Calculated properties

Compound & Symmetry & Case & observed & Functional & Lattice parameter along the a axis [angstrom] & Length of lattice vector c [angstrom] & ρ [g/cc] & Average nearest-neighbor distance ⟨d$_{NN}$⟩ [angstrom] & Smallest first-neighbour distance of nitrogen [angstrom] & Longest N–neighbour distance in the first coordination sphere [angstrom] \\
\hline
r-BN & R3m & under uniaxial strain of +1% in the [11$\bar{2}$0] direction & unstrained BN (rhombohedral, R3m): a = 2.498 Å, density 2.25 g/cm³ & r²SCAN+rVV10 & 2.504 & 9.683 & 2.337 & 1.445 & 1.445 & 1.453 \\